Simulation summary

## LaPaN2Te [I4mm, #107]
r2SCAN results
F_vib including zero-point energy at 50 K: 46 meV per atom
F_vib including zero-point energy at 100 K: 42 meV per atom
F_vib including zero-point energy at 200 K: 25 meV per atom
F_vib including zero-point energy at 298 K: -2 meV per atom
F_vib including zero-point energy at 600 K: -122 meV per atom
F_vib including zero-point energy at 1000 K: -339 meV per atom

## LiNi2P3O10 [P21/m, #11]
r2SCAN+U results
F_vib including zero-point energy at 50 K: 93 meV per atom
F_vib including zero-point energy at 100 K: 93 meV per atom
F_vib including zero-point energy at 200 K: 86 meV per atom
F_vib including zero-point energy at 298 K: 74 meV per atom
F_vib including zero-point energy at 600 K: 4 meV per atom
F_vib including zero-point energy at 1000 K: -139 meV per atom